{"compound": "Sn4Ta4C5Ge3", "space_group": "P3m1, #156", "method": "PET-OMat-S (machine-learned potential)", "remark": "doubtful: it includes the strain energy of another functional's geometry", "formation energy [eV/atom]": 0.39}
{"compound": "IGZO", "space_group": "R3m, #160", "system": "uniaxial strain ∥ [0001]: +3%, transverse dimensions constant", "method": "DFT (PBEsol)", "remark": "doubtful", "hole mass (harmonic mean over directions) [m_e]": 0.951}